First-principles data

| crystal | symmetry | case | theory | remark | result |
|---|---|---|---|---|---|
| AlZr6O | R-3 | neutral V_{Al}, 32-atom cell, from the pure elements | HSE06 | doubtful: it includes the strain energy of another functional's geometry | formation enthalpy 4.07 eV |
| Sr2BaTe3 | C2/c | - | HSE12s | - | calculated band gap 2.36 eV |
| chalcostibite CuSbS2 | Pnma | Ag_{Sb}, 1 in 8 | r²SCAN+D3(BJ)+SOC | doubtful: it includes the strain energy of another functional's geometry | energy of substitution 1.04 eV |
| Ba4SbTe2Cl | I4/mmm | - | HSE06 | - | calculated largest gap near EF 1.244 eV; calculated occupied-unoccupied gap 1.244 eV |
| CoSc2P | Amm2 | - | PBEsol | - | bulk modulus B0 117 GPa |
| Mo4TaTi | Cmmm | (100) slab, 4.4 Å film | HSE06 | doubtful: it includes the strain energy of another functional's geometry | E_surf 3.05 J/m2 |
| hexagonal GdH3 | P-3c1 | - | PBEsol | doubtful | electron spin polarization in an energy window around EF 2.59 % |
| Sn6AuCo | R-3 | Ag_{Au}, 1 in 4 | SOGGA11 | doubtful: it includes the strain energy of another functional's geometry | energy of substitution 0.54 eV |
| B4PAsSb2 | I-42m | neutral Sb_{P}, 40-atom cell, from the pure elements | r²SCAN+D3(BJ) | doubtful: it includes the strain energy of another functional's geometry | formation enthalpy 1.48 eV |
| AgTaHf | P4/nmm | (001) slab, 9.6 Å film | r²SCAN+D3(BJ) | - | E_surf 3.83 J/m2 |
| Sn3Si4Ge7 | R3 | neutral Ge vacancy (site 2 of 3), 28-atom cell, from the pure elements | HSE06 | doubtful: it includes the strain energy of another functional's geometry | formation enthalpy 3.51 eV |
| Mn2CaC2 | Fddd | - | PBEsol | - | magnetization M 0.31 μB/atom |
| InHf6N | R-3 | As_{N}, 1 in 4 | PBEsol | - | energy of substitution 3.82 eV |
| PbPo | Fm-3m | (001) surface, 9.9 Å film | r2SCAN | - | E_vac − E_CBM 3.86 eV |
| PtRuP | F-43m | (110) slab, 15.7 Å film | PET-MAD-S 1.6 (machine-learned potential) | - | E_surf 1.87 J/m2 |
| Ni5PdFe4 | Pmmm | - | PBEsol+SOC | - | density of states within about 0.2 eV of the Fermi energy 0.753 states/eV per atom; maximum spin magnetic moment on a single atom 2.721 μB; maximum magnitude of the site-projected orbital moment 0.054 μB |
| CaBa5 | Amm2 | (010) slab, 8.5 Å film | HSE06 | doubtful: the cells may differ in a second way, such as a distortion that only some of them made, so their differences needn't come from the stated change | work function Φ 2.37 eV |
| Ti5Se4 | I4/m | Na substituting for Ti (7-fold site), 20% Na | LDA | - | density of states within about 0.4 eV of the Fermi energy 0.831 states/eV per atom |
| Mo3Ta2 | P4/mmm | (110) slab, 6.7 Å film | r2SCAN | - | work function Φ 4.69 eV |
| Al2PtNi5 | I4/mmm | - | PBEsol | - | Poisson's ratio (Hill) 0.299; isotropic aggregate VP 5.924 km/s; polycrystalline transverse sound velocity 3.169 km/s; ΘD (elastic) 465.4 K |
| SnAg8 | I4/mmm | Pb_{Ag} (next to 10 Ag and 2 Sn), 1 in 24 | r2SCAN | - | density of states within about 0.4 eV of the Fermi energy 0.263 states/eV per atom |
| TiSi2C3 | Cm | neutral Si vacancy (site 2 of 4), 48-atom cell | r2SCAN | - | calculated occupied-unoccupied gap 0.353 eV |
| Y3Mg8Ca | P3m1 | neutral C_{i}, 36-atom cell | OFR2 | - | density of states within about 0.4 eV of the Fermi energy 0.842 states/eV per atom |
| NiTa | P63/mmc | Pd_{Ni}, 1 in 18 | LDA | doubtful: it includes the strain energy of another functional's geometry | energy of substitution 0.22 eV |